Computed values

With ωB97M-V/SMD//B3LYP-D4 with no outer waters, we obtain for aqueous [NbO(O2)2(OH)]²⁻ (roughly pentagonal pyramidal, singlet, ligand bound by 4 O; ligand, in any protonation state: peroxide) an intrinsic atomic orbital partial charge on niobium of 1.72 e, an average charge of one O2 ligand from intrinsic atomic orbital analysis of -1.14 e, a hydroxide ligand IAO charge of -0.58 e, an IAO charge on the oxo ligand of -0.86 e and an IAO partial charge of the most positively charged hydrogen atom of 0.381 e.
With ωB97M-V//ωB97X-D3(BJ), we obtain for the unimolecular decomposition ZrFCl2⁻ → Cl⁻ + ZrFCl in vacuum (remark: not checked against measurements; a ground state's spin is unsure) a dissociation energy D_0 of 3.07 eV.
Calculations on the reaction SnHF2⁺(g) → SnF2(g) + H⁺(g) with ωB97M-V//ωB97X-D3(BJ) (remark: not checked against measurements) yield a dissociation energy D_0 of 5.34 eV.
Calculations on a Zr atom (bonded to 5 O at 2.10 to 2.29 Å; 2.5 Å into the orthorhombic Hf0.5Zr0.5O2 from the electrode's outer plane that the polarization points towards) in a stack of TiN(111)/orthorhombic Hf0.5Zr0.5O2/TiN(111) stack with LAK ΔSCF on r2SCAN geometries (remark: atoms' shifts narrowly missed their lab check; one small model of the interface; the stack's own moments are left out; a final state screened by an electron from the metal, up to 1 eV under the poorly screened one; the oxide's binding energies are probably too high) yield a shift in Zr 3d core-electron binding energy (CEBE) on going from ZrF4 gas (vacuum-level zero) to the solid (Fermi-level zero) of -10.77 eV.
Calculations on tetrakis(dimethylamido)hafnium adsorbed on a full inhibitor layer of bis(dimethylamino)dimethylsilane (bound by SiMe2(NMe2)2 + H* → SiC4H12N* + C2H7N; 2.1 per nm²) on a-SiO2 with a surface OH coverage of 4.1 per nm² (A = 1.45 nm² per cell) with optB88-vdW//r2SCAN+rVV10 (remark: not checked against measurements; one patch of a glass that a learned potential made; the slab has a lower form) yield an adsorption energy for molecular (undissociated) adsorption, negative if favourable of -0.99 eV.
Calculations on the initial complex of Pt(CH2CHCH2)2 with Al(CH3)3 on the gas-phase ligand-exchange pathway to Pt(CH2CHCH2)(CH3) + Al(CH2CHCH2)(CH3)2 (S = 0) with r2SCAN-D4//ωB97X-D3(BJ) (remark: not checked against measurements) yield a ΔH(298 K) relative to separated reactants of -51.6 kJ mol⁻¹.
With r2SCAN+rVV10, we obtain for wurtzite ZnO with 50% Mg on the cation sublattice (cell relaxed to zero stress, single Zn24Mg24O48 SQS, lowest-energy polarization inversion path found with no imposed uniformity, 48 f.u.) (remark: not checked against measurements; its saddle is one of uniform reversal) a polarization reversal barrier of 31.0 meV per formula unit.
With r2SCAN, we obtain for a Zn atom (bonded to 3 O at 1.90 to 1.95 Å) in amorphous InGaZnO4 (cooled at 270 K/ps) (defect-free, quenched sample 4) (remark: such values missed their lab check; a learned potential made the glass) an electric quadrupole interaction constant C_Q(⁶⁷Zn) of 50.2 MHz and an asymmetry parameter of the nuclear quadrupole interaction of 0.17.
Calculations on the gas-phase dissociative electron attachment e⁻ + Co(tBu-dad) → Co + tBu-dad⁻ (tBu-dad: 1,4-di-tert-butyl-1,4-diazabutadiene) with B2GP-PLYP-D3(BJ)//ωB97X-D3(BJ) (remark: not checked against measurements; a ground state's spin is unsure) yield a thermochemical threshold Eth(0 K) of 1.98 eV.
Calculations on the WBr3⁻ + Cl dissociation channel of electron attachment to an isolated WClBr3 molecule with r2SCAN-D4//ωB97X-D3(BJ) (remark: not checked against measurements) yield a thermochemical threshold Eth(0 K) of 2.13 eV.
Calculations on the surface dissociation step C2H4* + * → CH2CH* + H* on Al/Ni-terminated NiAl(110) with optB88-vdW//rev-vdW-DF2 (remark: not checked against measurements) yield a ΔE of reaction with adsorbates at infinite separation of 0.27 eV.
Calculations on F on O's site next to interstitial H in cubic Y2O3 (space group Ia-3) (charge 0) with r2SCAN (remark: such values missed their lab check, which had only other elements) yield an initial-state Y 3d core-level shift (CLS, binding-energy scale) from pristine bulk for one atom in the shell 4.0 Å from the defect center, higher in value of the shell's 2 site classes of 0.29 eV.
With LDA, we obtain for polar orthorhombic (Pca21) Hf0.5Zr0.5O2 with Sc on 6.25% of the cation sites and compensating vacancies on 1.56% of the O sites ((001) film at -3% biaxial strain, one quasi-random Hf15Zr15Sc2O63 cell, uniform polarization reversal with oxygen crossing the cation planes, through Pbcm) (remark: not checked against measurements) a polarization reversal barrier of 104.4 meV per formula unit, an energy of the switched state referenced to the as-built state, dopants staying on the same sites of 2.3 meV per formula unit and a ½ΔP on switching, c-axis component of 66.9 μC cm⁻².
Calculations on gaseous Mo(CO)(PMe3)⁻ (doublet, anion of: carbonyl(trimethylphosphine)molybdenum) with ωB97M-V//ωB97X-D3(BJ) (remark: a ground state's spin is unsure; spin-contaminated) yield a quartet–doublet electronic energy gap (EQ − ED) of 0.10 eV.
Calculations on zinc blende Al0.75Sc0.25N with Ga on 50% of the cation sites (stress-free, one quasi-random Ga24Sc12Al12N48 cell) with r2SCAN+rVV10 yield a mean qB(Ga) of 1.62 e, a mean qB(Sc) of 1.88 e, a mean qB(Al) of 2.49 e and a mean qB(N) of -1.90 e.
With PBE0-D3(BJ)//ωB97X-D3(BJ), we obtain for the Ga⁻ + SiH3O channel in DEA to Ga(OSiH3) in the gas phase (remark: not checked against measurements; an atom's spin-orbit lowering may be too small) a thermochemical threshold Eth(0 K) of 4.53 eV.
With rev-vdW-DF2//r2SCAN+rVV10, we obtain for the reaction TiCl4 → TiCl3* + Cl* at a full inhibitor layer of acetylacetone (enol) (bound by Hacac → C5H7O2* + ½ H2; 3.4 per nm²), less one molecule per cell, on bare TiN(100) (1.78 nm² cell) (remark: not checked against measurements; from a constrained structure, not a true saddle; the top may be a constrained point on the way into the layer) a saddle-point energy relative to the isolated reactants of -0.49 eV and an increase in TS energy caused by the inhibitor, relative to the uninhibited surface, each at its best site of 2.12 eV.
With DD-PBE0, we obtain for V_O defect in amorphous In2O3 (averaged over sites, EF = CBM, ½O2 reference) (remark: a learned potential made the glass; not checked against measurements; some of its traps are shallow in r2SCAN, and may ionise in a larger cell) a formation energy of the defect in the 0 charge state of 3.24 eV.
With rev-vdW-DF2, we obtain for Ti(CH3NCH2)(N(CH3)2)2Cp adsorbed on Si-terminated TiSi(210) (axes b < c < a) (remark: this method missed its lab check; some starts fell apart, so it may be short-lived) a formation energy w.r.t. Ti(s) + CH4(g) + NH3(g) + H2(g) of 8.65 eV.
With HSE06 ΔSCF on r2SCAN+rVV10 geometries, we obtain for a surface Al atom (bonded to F and 4 O, and to N of the adsorbate; 1.7 Å below the adsorbate-free surface's top heavy atom) beside intact adsorbed pyridine on amorphous Al2O3 with 7.2 F per nm² (coverage 0.90 per nm²) (remark: its lab check passed, but had no case like this; one small patch, and a learned potential made the glass; the surface is metastable, as it has a lower form; its calibration, in a metal, may not carry over) an EB(Al 2p3/2) (adsorbate-free surface E_vac = 0, calibrated to one experimental line) of 81.52 eV.
With optB88-vdW//rev-vdW-DF2, we obtain for the reaction Ir(CH2CHCHCH2)* → Ir* + CH2CHCHCH2* on Ir(111) (remark: this method puts whole depositions too far uphill) a ΔE of reaction with adsorbates at infinite separation of 0.46 eV.
Calculations on an O atom (bonded to 3 In and 1 Zn; 3.96 Å from the defect) at an O vacancy (charge +2; the missing O was bonded to 4 In; nearest metals In at 2.1 Å, In at 2.2 Å, In at 2.4 Å, In at 2.8 Å and In at 3.6 Å) in amorphous In-Zn mixed oxide with a molar In-to-Zn ratio of 5:1 with r2SCAN (remark: such values missed their lab check; a learned potential made the glass) yield a ¹⁷O C_Q of -1.15 MHz and an asymmetry parameter of the nuclear quadrupole interaction of 0.28.
Calculations on a surface Hf atom (bonded to 6 O; 0.9 Å below the adsorbate-free surface's top heavy atom) beside reacted acetylacetone (enol) (split into C5H7O2 (on Hf) and H (on O)) on bare (001) surface of monoclinic HfO2 (areal coverage of 0.95 per square nanometer) with PBEsol ΔSCF on r2SCAN+rVV10 geometries (remark: its lab check passed, but had no case like this; the surface is metastable, as it has a lower form; its calibration, in a metal, may not carry over; other products may be lower; less sure for a transition metal in a compound) yield an EB(Hf 4f7/2) (adsorbate-free surface E_vac = 0, calibrated to one experimental line) of 21.68 eV.
Calculations on the etch reaction AgCl(s) + SMe2(g) → AgCl(SMe2)(g) of bulk AgCl (space group Fm-3m) with HSE06-D3(BJ)//r2SCAN+rVV10 (remark: only r2SCAN+rVV10 has a lab check's verdict) yield an overall energy of reaction per atom etched of 1.03 eV.